First-principles data

1T-ZrTe2, Ti dopant on a Zr site, 25% Ti by DFT-LDA => D(E) averaged from about 0.4 eV below to about 0.4 eV above E_F 0.395 states/eV per atom
V7Ir [I4/mmm] by DFT (r2SCAN) => D(E) averaged from about 0.4 eV below to about 0.4 eV above E_F 0.960 states/eV per atom
Fe2CrCSn [P4/mmm], Mn dopant on a Cr site, 16.7% Mn by DFT (r2SCAN) => D(E) averaged from about 0.4 eV below to about 0.4 eV above E_F 0.683 states/eV per atom, spin polarization P close to the Fermi level -25.41 %, net spin magnetization integrated over the cell 29.02 μB, largest atomic spin magnetic moment 2.300 μB
Cr2As [P4/nmm], V substituting for Cr (9-fold site), 1 in 16 by DFT (r2SCAN) (remark: doubtful: the cells may be in different spin or electronic states, so their differences needn't come from the stated change) => D(E) averaged from about 0.4 eV below to about 0.4 eV above E_F 0.525 states/eV per atom, spin polarization P close to the Fermi level 37.03 %, net spin magnetization integrated over the cell 23.4 μB, largest atomic spin magnetic moment 3.675 μB
Ag2Cu3NiSn2 [Pmm2], neutral Cu on the Sn site (site 1 of 2), 32-atom cell by DFT-LDA => D(E) averaged from about 0.4 eV below to about 0.4 eV above E_F 0.389 states/eV per atom
shandite-type Pd3Pb2Se2, Sn dopant on a Pb site (6-fold site), 1 in 8 by DFT (PBEsol) => D(E) averaged from about 0.4 eV below to about 0.4 eV above E_F 0.399 states/eV per atom
SnSi6C2Ge5 [P1], Sb dopant on a Ge site (site 1 of 5), 1 in 10 by hybrid DFT (HSE06) => D(E) averaged from about 0.4 eV below to about 0.4 eV above E_F 0.104 states/eV per atom
Li3LaNb4O12 [Im-3] by DFT-LDA => D(E) averaged from about 0.4 eV below to about 0.4 eV above E_F 0.193 states/eV per atom
BaMg2AgGe [I4mm], neutral Ge vacancy, 25-atom cell by DFT (PBEsol) => D(E) averaged from about 0.4 eV below to about 0.4 eV above E_F 0.487 states/eV per atom
TaNb2 [Cmmm], neutral Ta on the Nb site (next to 8 Nb), 24-atom cell by DFT (r2SCAN) => D(E) averaged from about 0.4 eV below to about 0.4 eV above E_F 1.336 states/eV per atom
Au4Zn3In [P4/mmm], neutral Zn on the Au site, 32-atom cell by DFT (PBEsol) => D(E) averaged from about 0.4 eV below to about 0.4 eV above E_F 0.239 states/eV per atom
Y5Ge3 [Fmmm] by hybrid DFT (HSE06) => D(E) averaged from about 0.4 eV below to about 0.4 eV above E_F 0.723 states/eV per atom
TaPt3Se8 [P-3m1] by r²SCAN+D3(BJ) => D(E) averaged from about 0.4 eV below to about 0.4 eV above E_F 0.221 states/eV per atom
Pd4PtNiGe3 [P1], neutral Ge vacancy (site 1 of 3), 27-atom cell by r²SCAN+SOC => D(E) averaged from about 0.4 eV below to about 0.4 eV above E_F 0.389 states/eV per atom
h-W2N3, S dopant on a N site (3-fold site), 1 in 24 by SCAN+rVV10 => D(E) averaged from about 0.4 eV below to about 0.4 eV above E_F 0.316 states/eV per atom
TaW8Mo3 [C2/m], neutral W on the Mo site (next to 1 Mo and 7 W), 36-atom cell by r²SCAN+SOC => D(E) averaged from about 0.4 eV below to about 0.4 eV above E_F 0.416 states/eV per atom
Sc6Al2CN [Fm-3m], neutral Sc-on-Al antisite, 40-atom cell by DFT (r2SCAN) => D(E) averaged from about 0.4 eV below to about 0.4 eV above E_F 0.482 states/eV per atom
MgZrPd [P31m] by DFT (PBEsol) => D(E) averaged from about 0.4 eV below to about 0.4 eV above E_F 0.857 states/eV per atom
Nb4ZnSnC2 [P-6m2], Cu dopant on a Zn site, 1 in 4 by DFT (r2SCAN) => D(E) averaged from about 0.4 eV below to about 0.4 eV above E_F 0.483 states/eV per atom
Ge9Si2C [P3m1], P substituting for Si (site 2 of 2), 1 in 6 by DFT (r2SCAN) => D(E) averaged from about 0.4 eV below to about 0.4 eV above E_F 0.138 states/eV per atom
Fe5Co3B8 [Pmm2] by hybrid DFT (HSE06) => D(E) averaged from about 0.4 eV below to about 0.4 eV above E_F 0.227 states/eV per atom, spin polarization P close to the Fermi level -21.02 %, largest atomic spin magnetic moment 2.754 μB
Co2PtNi2Al3 [Cmmm] by hybrid DFT (HSE06) => D(E) averaged from about 0.4 eV below to about 0.4 eV above E_F 0.372 states/eV per atom
Zr4CS [P2/m] by DFT (PBEsol) => D(E) averaged from about 0.4 eV below to about 0.4 eV above E_F 0.704 states/eV per atom, G_Hill 52.16 GPa, isotropic Young's modulus in the Voigt–Reuss–Hill (VRH) scheme 137.1 GPa, VRH Poisson's ratio 0.315, aggregate compressional wave velocity V_P 5.577 km/s, shear sound speed (polycrystalline) 2.901 km/s
Fe3PtPd2 [Pmmm] by DFT (r2SCAN) => D(E) averaged from about 0.4 eV below to about 0.4 eV above E_F 0.636 states/eV per atom, spin polarization P close to the Fermi level -60.15 %, largest atomic spin magnetic moment 3.303 μB